First-principles data

With LDA, we obtain for Cu substituting for Ni in VNiP (space group P-62m) (1 in 9) (remark: doubtful: it includes the strain energy of another functional's geometry) a substitution energy E_sub of 1.16 eV.
With PET-MAD-S 1.6 (machine-learned potential), we obtain for V substituting for Ta in TaSi2 (space group P3112) (1 in 9) a substitution energy E_sub of 0.16 eV.
With AM05, we obtain for Li substituting for Ni in Ni3Si (space group Pm-3m) (1 in 24) (remark: doubtful: it includes the strain energy of another functional's geometry) a substitution energy E_sub of 0.55 eV.
With r²SCAN+SOC, we obtain for Pb substituting for Sn in Sc6AlSn (space group P4/mmm) (1 in 4) (remark: doubtful: it includes the strain energy of another functional's geometry) a substitution energy E_sub of 0.46 eV.
Calculations on P on the As site (site 1 of 2) in hexagonal dicobalt arsenide (space group P-62m) (1 in 9) with PET-OMat-S (machine-learned potential) yield a substitution energy E_sub of -1.44 eV.
With r²SCAN, we obtain for In substituting for Zn (next to 4 Hf, 4 Y and 3 Zn) in Y2Hf3Zn2 (space group R3m) (1 in 8) a substitution energy E_sub of -0.06 eV.
With HSE06, we obtain for Ga on the Al site (next to 6 Al, 2 Nb, 2 Ti and 2 W) in tetragonal TiNbWAl5 (space group P4/mmm) (1 in 20) (remark: doubtful: it includes the strain energy of another functional's geometry) a substitution energy E_sub of 0.14 eV.
With PBEsol, we obtain for Pu on the U site in orthorhombic UH2O4 (space group Cmce) (1 in 8) a substitution energy E_sub of 1.56 eV.
Calculations on La on the Ca site in tetragonal CaPd4P2 (space group P42/mnm) (1 in 4) with PBEsol yield a substitution energy E_sub of -0.69 eV.
With HSE06, we obtain for Br on the Se site in B1 lead selenide (1 in 16) (remark: doubtful: it includes the strain energy of another functional's geometry) a substitution energy E_sub of 0.29 eV.
With r²SCAN+D3(BJ), we obtain for As on the Nb site in monoclinic potassium niobate (space group Pm) (1 in 6) a substitution energy E_sub of 6.78 eV.
With LDA, we obtain for Ir substituting for In in chalcopyrite AgInS2 (space group I-42d) (1 in 8) (remark: doubtful: it includes the strain energy of another functional's geometry) a substitution energy E_sub of 3.08 eV.
With AM05, we obtain for Bi on the Te site in trigonal FrKAg2Te2 (space group P-3m1) (1 in 8) (remark: doubtful: it includes the strain energy of another functional's geometry) a substitution energy E_sub of 1.73 eV.
Calculations on Cr substituting for Mn in MnGaGe (space group P4/nmm) (1 in 8) with r²SCAN (remark: doubtful: it includes the strain energy of another functional's geometry) yield a substitution energy E_sub of -0.10 eV.
With r²SCAN+SOC, we obtain for Se substituting for N in Hf3Zn3N (space group Fd-3m) (1 in 4) (remark: doubtful: it includes the strain energy of another functional's geometry) a substitution energy E_sub of 3.50 eV.
Calculations on Cu on the Co site in A15 V3Co (1 in 8) with r²SCAN yield a substitution energy E_sub of 0.87 eV.
Calculations on Mo substituting for V (site 2 of 4) in HfTa3V4C8 (space group Pm) (1 in 8) with HSE06 (remark: doubtful: it includes the strain energy of another functional's geometry) yield a substitution energy E_sub of 1.20 eV.
Calculations on As substituting for N (site 2 of 3) in Hf4Zr2CN5 (space group C2/m) (1 in 15) with TM (remark: doubtful: it includes the strain energy of another functional's geometry) yield a substitution energy E_sub of 4.84 eV.
With r²SCAN, we obtain for Pb on the Ag site (site 2 of 4) in orthorhombic AgAl (space group Fmm2) (1 in 12) a substitution energy E_sub of 1.26 eV.
Calculations on Sc substituting for Zr in Zr3O (space group P6322) (1 in 18) with BEEF-vdW (remark: doubtful: it includes the strain energy of another functional's geometry) yield a substitution energy E_sub of -0.12 eV.
Calculations on P on the N site (site 3 of 3) in hexagonal ordered W0.2Mo0.8N (space group P-6m2) (1 in 20) with PBEsol yield a substitution energy E_sub of 1.35 eV.
With r²SCAN+rVV10, we obtain for Ta on the vanadium site (site 1 of 2) in monoclinic SrNb2V2O11 (space group Cm) (1 in 4) a substitution energy E_sub of -0.85 eV.
With r²SCAN+SOC, we obtain for Cd substituting for Ti in Ti4O5 (space group I4/m) (1 in 16) (remark: doubtful: it includes the strain energy of another functional's geometry) a substitution energy E_sub of 4.19 eV.
Calculations on Sn on the Ga site (site 1 of 2) in monoclinic ZnGa4GeN6 (space group Cm) (1 in 12) with HSE06 (remark: doubtful: it includes the strain energy of another functional's geometry) yield a substitution energy E_sub of 3.41 eV.